DFT results

PbNd6Ge2S14 [No. 143] / r2SCAN / bulk modulus 68 GPa
TiMoN2 [No. 194] / r2SCAN / bulk modulus 323 GPa
Ti2Co3Ni3 [P-6m2] / r2SCAN / bulk modulus 192 GPa
ordered MnCoNiGe0.25Si0.75 [No. 215] / r2SCAN / bulk modulus 190 GPa
chalcopyrite AgFeSe2 / r2SCAN / bulk modulus 57 GPa
Na2Hf3N4 [No. 166] / PBEsol / bulk modulus 91 GPa
LiScO2 [No. 166] / r2SCAN / bulk modulus 117 GPa
NaCa14B5N15 [No. 83] / r2SCAN / bulk modulus 85 GPa
Rb17Na6InAl8F48 [Fm-3m] / r2SCAN / bulk modulus 47 GPa
Sr3SnI2 [Immm] / r2SCAN+rVV10 / bulk modulus 23 GPa
Th4ZrAgIn2 [No. 140] / r2SCAN / bulk modulus 77 GPa
PtCu2Ag5 [P4/mmm] / r2SCAN / bulk modulus 130 GPa